Calculated properties

With rev-vdW-DF2//r²SCAN+rVV10, we obtain for the reaction AlMe3 → AlMe2* + Me* (dissociative adsorption) on fully dehydroxylated α-quartz SiO$_2$(0001) surface terminated by siloxane bridges (periodic cell with a 1.44 nm² cross section) (remark: r2SCAN+rVV10 missed its lab check on barriers; may be largely strain) an activation barrier (from the adsorbed state) of 2.02 eV, a transition-state energy (relative to the separated reactants) of 1.52 eV and an overall barrier (largest rise from any state to a later one) of 2.02 eV.
Calculations on substitutional Ru on Si sites at the (113) twin boundary of C54-TiSi$_2$ (substituted atom: Si, distance to boundary plane: 0.5 Å, area per solute: 0.72 nm², axis convention: a < b < c) with r2SCAN meta-GGA (remark: not checked against measurements; the solute relaxes over 1 Å off that site) yield a segregation energy from a substitutional site in bulk TiSi2 (negative if bound) of -1.80 eV.